Computed values

* K2NiF4-type barium orthoplumbate, (001) surface, 19.9 Å thick film: DFT (PBEsol) average nearest-neighbor distance ⟨d$_{NN}$⟩ 2.298 Å, film thickness measured between the outermost atomic centers 17.55 Å, closest atom–atom distance 2.129 Å
* MnFeCo$_{2}$ in P4mm, No. 99, (110) surface, 6.9 Å thick film: DFT (PBEsol) (remark: doubtful) average nearest-neighbor distance ⟨d$_{NN}$⟩ 2.384 Å, film thickness measured between the outermost atomic centers 5.480 Å, closest atom–atom distance 2.340 Å
* Hf2Au in I4/mmm, (001) surface, 11.6 Å film: DFT (PBEsol) average nearest-neighbor distance ⟨d$_{NN}$⟩ 2.916 Å, film thickness measured between the outermost atomic centers 9.355 Å, closest atom–atom distance 2.916 Å
* ordered Mg$_{0.5}$Zn$_{0.5}$O in P3m1, No. 156, (11$\bar{2}$0) surface, 4.9 Å thick film: DFT (PBEsol) average nearest-neighbor distance ⟨d$_{NN}$⟩ 1.906 Å, film thickness measured between the outermost atomic centers 3.295 Å, closest atom–atom distance 1.866 Å
* ZrSnS$_{2}$Se$_{2}$ in Pm, No. 6, 2D sheet, 1-layer slab: PBE+D3(BJ) average nearest-neighbor distance ⟨d$_{NN}$⟩ 2.593 Å, thickness excluding van der Waals radii 3.230 Å, length of lattice vector a 3.689 Å, cell length b 6.535 Å
* InGaPAs in R3m, No. 160, (11$\bar{2}$0) surface, 8.1 Å thick film: DFT-LDA average nearest-neighbor distance ⟨d$_{NN}$⟩ 2.408 Å, film thickness measured between the outermost atomic centers 7.030 Å, closest atom–atom distance 2.331 Å
* NiAl in R-3m, (10-10) surface, 4.7 Å film: DFT (PBEsol) average nearest-neighbor distance ⟨d$_{NN}$⟩ 2.381 Å, film thickness measured between the outermost atomic centers 4.014 Å, closest atom–atom distance 2.355 Å
* HfZrNbN$_{3}$ in P3m1, No. 156, (11$\bar{2}$0) surface, 7.9 Å thick film: r2SCAN meta-GGA average nearest-neighbor distance ⟨d$_{NN}$⟩ 2.120 Å, film thickness measured between the outermost atomic centers 6.523 Å, closest atom–atom distance 1.997 Å
* Pd$_{2}$HgCoO$_{4}$ in C2/m, No. 12, (100) surface, 5.9 Å thick film: DFT-LDA average nearest-neighbor distance ⟨d$_{NN}$⟩ 1.892 Å, film thickness measured between the outermost atomic centers 5.591 Å, closest atom–atom distance 1.820 Å
* cubic silver(I) oxide in Pn$\bar{3}$m, No. 224, (111) surface, 8.3 Å thick film: r2SCAN meta-GGA average nearest-neighbor distance ⟨d$_{NN}$⟩ 2.063 Å, film thickness measured between the outermost atomic centers 6.769 Å, closest atom–atom distance 2.032 Å
* NiAs-type CrTe in P63/mmc, (11-20) surface, 4.0 Å film: DFT (PBEsol) average nearest-neighbor distance ⟨d$_{NN}$⟩ 2.712 Å, film thickness measured between the outermost atomic centers 2.849 Å, closest atom–atom distance 2.712 Å
* VWMoSi$_{6}$ in Fmm2, No. 42, (100) surface, 4.5 Å thick film: DFT (PBEsol) average nearest-neighbor distance ⟨d$_{NN}$⟩ 2.481 Å, film thickness measured between the outermost atomic centers 2.554 Å, closest atom–atom distance 2.445 Å
* PbZrS$_{3}$ in Pnma, No. 62, (010) surface, 3.7 Å thick film: DFT-LDA average nearest-neighbor distance ⟨d$_{NN}$⟩ 2.445 Å, film thickness measured between the outermost atomic centers 2.919 Å, closest atom–atom distance 2.360 Å
* Hf$_{3}$ZrSSe$_{7}$ in Cm, No. 8, 2D sheet, 1-layer slab: PBE+D3(BJ) average nearest-neighbor distance ⟨d$_{NN}$⟩ 2.630 Å, thickness excluding van der Waals radii 3.188 Å, length of lattice vector a 7.452 Å
* CoPtNi in Imm2, No. 44, (010) surface, 3.6 Å thick film: DFT (PBEsol) average nearest-neighbor distance ⟨d$_{NN}$⟩ 2.422 Å, film thickness measured between the outermost atomic centers 1.738 Å, closest atom–atom distance 2.386 Å
* rhenium monosilicide in P2$_{1}$3, No. 198, (001) surface, 9.5 Å thick film: DFT (PBEsol) average nearest-neighbor distance ⟨d$_{NN}$⟩ 2.435 Å, film thickness measured between the outermost atomic centers 8.152 Å, closest atom–atom distance 2.371 Å